When an isolated pair of neutral Be and Te atoms (lowest electronic state found, relative to the separate atoms) is calculated with scalar-relativistic LDA (remark: not checked against measurements), the interaction energy (0.9 Å apart) is 65.61 eV, the interaction energy (1 Å apart) is 43.03 eV, the interaction energy (1.1 Å apart) is 28.45 eV, the interaction energy (1.2 Å apart) is 18.45 eV, the interaction energy (1.3 Å apart) is 11.31 eV and the interaction energy (1.4 Å apart) is 6.203 eV.
When the beryllium–rhenium neutral-atom pair in isolation (lowest-energy electronic solution found, vs. two non-interacting atoms) is calculated with scalar-relativistic CCSD(T) (remark: not checked against measurements), the interaction energy (0.45 Å apart) is 656.2 eV, the interaction energy (0.5 Å apart) is 478.8 eV and the interaction energy (0.6 Å apart) is 270.0 eV.
We ran scalar-relativistic MP2 on the helium–zinc neutral-atom pair in isolation (lowest-energy electronic solution found, vs. two non-interacting atoms) (remark: not checked against measurements) and found that its interaction energy (1.2 Å apart) is 5.829 eV, its interaction energy (1.3 Å apart) is 4.207 eV, its interaction energy (1.4 Å apart) is 3.130 eV, its interaction energy (1.5 Å apart) is 2.382 eV, its interaction energy (1.6 Å apart) is 1.839 eV and its interaction energy (1.8 Å apart) is 1.115 eV.
We ran scalar-relativistic ωB97M-V on the calcium–rubidium neutral-atom pair in isolation (lowest-energy electronic solution found, vs. two non-interacting atoms) (remark: not checked against measurements) and found that its interaction energy (1.2 Å apart) is 70.68 eV, its interaction energy (1.3 Å apart) is 50.35 eV, its interaction energy (1.4 Å apart) is 36.42 eV, its interaction energy (1.5 Å apart) is 26.52 eV, its interaction energy (1.6 Å apart) is 19.49 eV and its interaction energy (1.8 Å apart) is 10.91 eV.